Simulation summary

crystal & symmetry & system & theory & γ$_{surf}$ [J/m2] \\
\hline
Ba$_{2}$Sb$_{3}$ & P2$_{1}$/c, monoclinic & (011)-oriented surface & r2SCAN+rVV10 & 0.56 \\
Zr$_{7}$O$_{11}$N$_{2}$ & P1, triclinic & (111)-oriented surface & DFT (r2SCAN) & 1.19 \\
Bi$_{2}$MgS$_{4}$ & Fd-3m, cubic & (100)-oriented surface & r2SCAN+rVV10 & 0.48 \\
Y$_{2}$Mo$_{3}$Si$_{4}$ & P2$_{1}$/c, monoclinic & (30-2)-oriented surface & DFT (r2SCAN) & 1.96 \\
Pb2Sn2SbP2 & R-3m & (0001) surface & r2SCAN+rVV10 & 0.35 \\
MnZrO$_{3}$ & R-3, rhombohedral & (0001)-oriented surface & r2SCAN+U & 0.78 \\
ordered Mg$_{0.5}$Zn$_{0.5}$Se & I-42d, tetragonal & (102)-oriented surface & DFT (r2SCAN) & 0.48 \\
Pt$_{2}$Al & Pmma, orthorhombic & (100)-oriented surface & DFT (r2SCAN) & 1.94 \\